[PBEsol+SOC] MgFeAlO4 (space group Imma), neutral Fe-on-Mg antisite, 28-atom cell: total spin moment ms of the cell = 3.995 Bohr magnetons, largest atomic spin magnetic moment = 3.861 Bohr magnetons, max. abs. orbital moment on a single atom = 0.111 Bohr magnetons
[DFT-r2SCAN] tetragonal Nb4BSi (space group No. 124), (101) face, 7.6 Å slab: work function Φ = 3.55 eV
[r2SCAN+D3(BJ)-ATM] monoclinic CuCdAlS3 (space group No. 8), (010) face, 7.6 Å slab: conduction band minimum below the vacuum level = 3.64 eV
[DFT-r2SCAN] Y3GaO (space group Cmcm): length of lattice vector a = 3.673 Å, b lattice parameter = 12.28 Å, c lattice constant = 9.379 Å, theoretical density = 5.534 g cm⁻³, average nearest-neighbor distance ⟨dNN⟩ = 2.554 Å, average bond length from Y to its 2 closest atoms = 2.452 Å
[MACE-MPA-0 (machine-learned potential)] tetragonal Zn3Se2Te (space group No. 119), (100) face, 6.1 Å slab: E_surf = 0.27 J m⁻²
[DFT-PBEsol] Sr5Nb2V2O15 (space group P3m1): heat of formation = -2.94 eV atom⁻¹
[DFT-r2SCAN] orthorhombic AgAu5Cu (space group No. 44): volume = 16.7 Å^3/atom
[DFT-r2SCAN] tetragonal CaAu2GaAl (space group No. 129), (100) face, 6.5 Å slab: calculated energy band gap = 0.00 eV